Computed values

Calculations on a Zn atom (bonded to 4 O; 3.99 Å from the defect) at interstitial H (charge +1; as a hydroxyl; nearest metals Zn at 2.2 Å, Zn at 2.6 Å, In at 2.6 Å, In at 2.7 Å and In at 2.8 Å) in amorphous In-Ga-Zn oxide (In:Ga:Zn = 4:2:3) with LAK on r²SCAN geometries (remark: such values missed their lab check; a learned potential made the glass) yield a quadrupole coupling C_Q of ⁶⁷Zn of -18.2 MHz. Calculations on cation–anion codoped Pca2₁ HfO₂ (Y on 6.25% of cation sites, F on 3.12% of anion sites) (at zero stress, single quasirandom Hf₃₀Y₂O₆₂F₂ supercell without domain walls, tensor axes: 1 long axis, 3 along P (P = 0 in fluorite)) with LDA (remark: not checked against measurements) yield an elastic constant C44 of 93 GPa, an elastic constant C55 of 96 GPa and an elastic constant C66 of 135 GPa. With harmonic transition-state theory on optB88-vdW//rev-vdW-DF2, we obtain for the reaction Rh(cod)(Cp)* → Rh(cyclo[CH2CH2CHCHCH2CHCHCH])(Cp)* + H* on Rh(111) precovered with 5.1 O per nm² (1.57 nm² cell, cod: 1,5-cyclooctadiene) (remark: the same calculation in rev-vdW-DF2 missed its lab check on clean surfaces' barriers; may be too fast, as any rise to the separated fragments isn't counted) a log10 of the forward rate constant in s⁻¹ (200 °C) of 8.1, a log10 of the forward rate constant in s⁻¹ (300 °C) of 9.1 and a log10 of the forward rate constant in s⁻¹ (400 °C) of 9.8. With r²SCAN-D4//PBE0-D3(BJ), we obtain for the gas-phase reaction AlCl2(hmds) → AlCl2 + hmds (hmds: bis(trimethylsilyl)amido) (remark: not checked against measurements) a bond dissociation enthalpy at 298 K of 442.1 kJ/mol. Calculations on the etch step (*O)2SiF2 + HF(g) + HF(g) → (*O)SiF3 + *OH + HF(g) (HF breaking the Si-O back bond, with a second HF as the proton's relay) on hydroxylated α-quartz SiO₂(0001) surface with a geminal silanol density of 9.7 OH/nm² (simulation cell with a 1.44 nm² cross-section parallel to the surface) with RPBE//r²SCAN+rVV10 (remark: r2SCAN+rVV10 missed its lab check on barriers; a higher saddle may lie on the way; the saddle covers only a later part of the step) yield an activation barrier (from the adsorbed state) of 1.77 eV and a transition-state energy (relative to the separated reactants) of 1.09 eV. With HSE06, we obtain for an iron atom occupying a titanium lattice site (Fe_Ti) in anatase titanium dioxide (I4₁/amd, No. 141) (+1 charge state, electron spin 3/2, approximately tetragonal (D2d) center) (remark: a lower, rearranged state exists) a net spin on all the Fe atoms of 2.88 electrons, a net spin on all the O atoms of 0.08 electrons and a net spin on all the Ti atoms of 0.04 electrons. Calculations on the reaction Al(N(CH3)2)3* → Al(N(CH3)2)2* + N(CH3)2* on Al/Ir-terminated IrAl(110) with harmonic transition-state theory on r²SCAN+rVV10//rev-vdW-DF2 (remark: the same calculation in rev-vdW-DF2 missed its lab check on barriers) yield a log10 of the forward rate constant in s⁻¹ (200 °C) of 5.7, a log10 of the forward rate constant in s⁻¹ (300 °C) of 6.9, a log10 of the forward rate constant in s⁻¹ (400 °C) of 7.6, a log10 of the backward rate constant in s⁻¹ (300 °C, per site at unit coverages) of 5.3 and a log10 of the reaction probability per collision from the gas (300 °C) of 0.0. Calculations on gaseous CrO2I2 (name: diiododioxochromium) with CCSD(T)//ωB97X-D3(BJ) (remark: not checked against measurements; a large triples correction; probably a little low, as the bonds to iodine come out too short) yield a vertical electron affinity of 3.19 eV. Calculations on the gas-phase reaction ZrCl(OiPr)3 → Zr(OiPr)3 + Cl with r²SCAN-D4//PBE0-D3(BJ) (remark: not checked against measurements) yield a bond dissociation enthalpy at 298 K of 506.2 kJ/mol. With DD-r²SCAN, we obtain for technetium replacing hafnium in baddeleyite-type hafnium oxide (net magnetization 1 μB (q = +2), 2 μB (q = +1)) a mass-weighted displacement ΔQ between the charge states (+2/+1) of 2.30 amu^½ Å and a largest displacement of an atom between the charge states (+2/+1) of 0.12 Å. Calculations on an O atom (neighbours Zn at 2.00 Å (which has 4 O), Zn at 2.07 Å (4 O), In at 2.09 Å (5 O), In at 2.19 Å (6 O); 3.06 Å from the defect) at an O vacancy (charge +1; the missing O was bonded to 1 In, 1 Ga and 1 Zn; nearest metals In at 1.9 Å, Zn at 2.2 Å, Ga at 2.8 Å, Zn at 3.1 Å and Zn at 3.3 Å) in amorphous In-Ga-Zn oxide (In:Ga:Zn = 1:1:4) with LAK on r²SCAN geometries (remark: a learned potential made the glass; it may ionize in a larger cell; this form is never the stable one in HSE06) yield a net s spin on the atom (in its PAW sphere) of 0.006 electrons and a net p spin on the atom (in its PAW sphere) of 0.049 electrons. Calculations on an In atom (bonded to 6 O at 2.07 to 2.44 Å) in amorphous In-Ga-Zn oxide (In:Ga:Zn = 2:1:2) (defect-free, quenched sample 1) with r²SCAN with semicore states (remark: such values missed their lab check, which had only other elements; a learned potential made the glass) yield a quadrupole coupling C_Q of ¹¹⁵In of -247 MHz. With harmonic transition-state theory on RPBE//rev-vdW-DF2, we obtain for the reaction CH2CHCHC* → CHCHCHC* + H* on Al/Rh-terminated RhAl(110) a log10 of the forward rate constant in s⁻¹ (200 °C) of 7.5, a log10 of the forward rate constant in s⁻¹ (300 °C) of 8.5, a log10 of the forward rate constant in s⁻¹ (400 °C) of 9.3 and a log10 of the backward rate constant in s⁻¹ (300 °C, per site at unit coverages) of 7.4. With r²SCAN+rVV10, we obtain for a full inhibitor layer of (dimethylamino)trimethylsilane (bound by SiMe3(NMe2) → SiC5H14N* + ½ H2) on clean Cu(111) surface (A = 1.48 nm², θ = 2.7 molecules nm⁻²) (remark: the full layer is unfavourable at 200 °C and 100 Pa; the full layer's count is a toss-up; this layer may not form) a work function of 3.09 eV. With optB88-vdW//rev-vdW-DF2, we obtain for the reaction Ir(acac)* + H* → Ir* + Hacac* on Si-terminated IrSi(011) (axes b < a < c) (Hacac: acetylacetone (enol), acac: acetylacetonate) (remark: the same calculation in rev-vdW-DF2 missed its lab check) an activation barrier from the separately adsorbed reactants of 1.52 eV. Calculations on an extra K atom in fluorosilicate glass (SiOF) with 7% F (charge +1, Fermi level at mid-gap, mean over cells' lowest sites) with r²SCAN+rVV10 on r²SCAN geometries (remark: not checked against measurements; the glass is a bond-switching model) yield a solution energy (against bulk K) of -2.74 eV and a solution energy (against a free K atom) of -3.66 eV. With HSE06, we obtain for a stack of HfO2/SiO2 on Si0.5Ge0.5(001) strained to Si (interface 1, the upper (001) face of Si0.5Ge0.5 against SiO2) (remark: one small model of the interface; the alloy is an ordered stand-in; this method missed its lab check) a valence band offset (VBM of Si0.5Ge0.5 less that of amorphous SiO2) of 4.49 eV and a conduction band offset (CBM of amorphous SiO2 less that of Si0.5Ge0.5) of 2.25 eV. With HSE06 (relaxed in HSE06), we obtain for V_O in a-Ga-Zn-O (Ga:Zn = 5:1) (remark: a learned potential made the glass; not checked against measurements; only 4 of 32 sites gave a value; in r2SCAN it would probably ionise first at some sites) a standard deviation over sites of the lowest single-hop barrier (charge 0, the O about it rearrange, while its electrons stay on the same two metals) of 0.59 eV. With r2SCAN, we obtain for platinum in an interstitial position (Ptᵢ) in tetragonal zirconium dioxide (remark: the spin is unsure; a lower state may be missing) a unpaired electrons (charge +5) of 1, a unpaired electrons (charge +4) of 0.0, a unpaired electrons (charge +2) of 0.0, a unpaired electrons (charge 0) of 0.0 and a local moment on the Pt atom (charge +5, in its PAW sphere) of 0.00 μB. With binary-encounter-Bethe (BEB) theory on Hartree-Fock orbitals with an ωB97M-V threshold, we obtain for gaseous CaCl (name: calcium monochloride) (remark: not checked against measurements) a total electron-impact ionization cross section at 50 eV of 8.32 Å², a total electron-impact ionization cross section at 70 eV of 7.88 Å², a total electron-impact ionization cross section at 100 eV of 7.01 Å², a total electron-impact ionization cross section at 200 eV of 4.94 Å², a total electron-impact ionization cross section at 500 eV of 2.66 Å² and a total electron-impact ionization cross section at 1000 eV of 1.56 Å². Calculations on a rhodium atom occupying a silicon lattice site (Rh_Si) in 3C-silicon carbide (F4̄3m, No. 216) (+1 charge state, 1 × 10²⁰ defects per cm³, excluding phonon scattering by free carriers) with PBEsol (partly with r²SCAN force constants) + T-matrix and Boltzmann transport (remark: the same calculation in r2SCAN missed its lab check on dopants that give free carriers; the defect's scattering is probably a little low; may not be converged in the phonon mesh; from a small supercell, whose images affect the defect strongly) yield a lattice thermal conductivity at 200 K of 269 W/(m K), a lattice thermal conductivity at 400 K of 157 W/(m K) and a lattice thermal conductivity at 600 K of 112 W/(m K). With rev-vdW-DF2, we obtain for substitutional Cl at the Mo site 2.4 Å below the Si-terminated (101̄1) surface of hexagonal MoSi₂ (structural relaxation displaces chlorine from the site) (remark: metastable, as a structure with a displaced host atom lies over 1 eV lower) a height of Cl above the clean surface's top atoms of -2.51 Å, a displacement of Cl from the lattice site of 0.89 Å, a distance from Cl to the nearest Si of 2.21 Å, a distance from Cl to the nearest Mo of 2.43 Å, a Bader charge of Cl of -0.85 e and a largest displacement of a host atom of 0.42 Å. Calculations on the reaction CH2N* → HCN* + H* on N-terminated ε-TaN(10-11) with rev-vdW-DF2 (remark: not checked against measurements) yield a reaction energy (each species adsorbed separately) of -0.72 eV. Calculations on an O atom (neighbours Ga at 1.82 Å (which has 4 O), Zn at 1.88 Å (3 O), In at 2.54 Å (4 O); 3.37 Å from the defect) at an O vacancy (charge 0; the missing O was bonded to 2 In and 1 Ga; nearest metals In at 1.5 Å, Ga at 1.9 Å, Zn at 3.0 Å, In at 3.1 Å and Ga at 3.4 Å) in a-InGaZnO₄ at a low density of 4.75 g/cm³ with r2SCAN (remark: not checked against measurements; a learned potential made the glass; includes a lasting rearrangement of the glass; with the core hole its sign may differ) yield an initial-state O 1s binding-energy shift (relative to its element's mean in the defect-free film) of -0.53 eV and an initial-state O 1s binding-energy shift (relative to the same atom without the defect) of -0.80 eV. Calculations on a 4-layer stack of H-MoTe2 in AbA BcB CaC AcA stacking (stacking written from the bottom layer up, anion sites capitalized) with LDA (remark: not checked against measurements; the LDA lacks long-range dispersion) yield an interlayer binding energy (per interface) of 14.30 meV/Å². With optB88-vdW//rev-vdW-DF2, we obtain for CH₂CHNCH₂(ads) → CH₂CNCH₂(ads) + H(ads) on Si-terminated NiSi₂(111) (remark: not checked against measurements) a reaction energy (each species adsorbed separately) of 0.66 eV. With ωB97M-V//ωB97X-D3(BJ), we obtain for the gas-phase dissociation ScCl2(NHMe) → ScCl2 + NHMe (remark: not checked against measurements; unsure, as CCSD(T) disagrees) a bond dissociation energy at 0 K of 4.04 eV. Calculations on iron in an interstitial position (Feᵢ) in diamond cubic silicon (Fd3̄m, No. 227) (total spin moment of 3 μB in the +1 charge state and 2 μB in the 0 charge state) with HSE06 (remark: this level is far from its measurements) yield a mass-weighted displacement ΔQ between the charge states (+1/0) of 1.09 amu^½ Å and a largest displacement of an atom between the charge states (+1/0) of 0.10 Å. With PBEsol ΔSCF on r²SCAN+rVV10 geometries, we obtain for a Si atom (bonded to 3 Cl and Si, and to Si of the surface) of intact adsorbed Si2Cl6 on clean (001)-oriented C54 TiSi₂ surface (coverage 0.64 × 10¹⁴ cm⁻²) (remark: its lab check passed, but had no case like this; the thin slab distorts; the surface is metastable, as it has a lower form; partly dissociated, with a bond stretched by over 18%; at best metastable, as a reacted form is lower; a bond of the surface opens) a core-level Si 2p3/2 binding energy (from the Fermi level, calibrated to one measured line) of 101.27 eV and a core-level Si 2p3/2 binding-energy shift (relative to the substrate's own line) of 2.11 eV. With r²SCAN+rVV10, we obtain for HexSH adsorbed on bare TiN(100) (coverage 0.86 per nm², intact) a shortest bond from adsorbate S to surface Ti of 2.69 Å. With HSE06, we obtain for a vacant molybdenum site in free-standing monolayer MoS₂ (2H polytype) with both in-plane lattice constants expanded by 2% (remark: a charge is only barely stable) a highest stable charge of 1 e and a lowest stable charge of -1 e. Calculations on a chromium atom occupying a gallium lattice site (Cr_Ga) in monoclinic gallium(III) oxide (Ga_oct site, q = 0, total spin moment 3 μB per defect, 1×10²⁰ defects cm⁻³) with HSE06 (partly with r²SCAN force constants) + T-matrix and Boltzmann transport (remark: the same calculation in r2SCAN missed its lab check; leaves out scattering by the defect's spin or reorientation) yield a mean phonon-defect scattering rate from the mass change alone (1.5 THz) of 0.027 ns⁻¹, a mean phonon-defect scattering rate from the mass change alone (2 THz) of 0.098 ns⁻¹, a mean phonon-defect scattering rate from the mass change alone (3 THz) of 0.50 ns⁻¹, a mean phonon-defect scattering rate from the mass change alone (4 THz) of 4.1 ns⁻¹ and a mean phonon-defect scattering rate from the mass change alone (6 THz) of 8.4 ns⁻¹.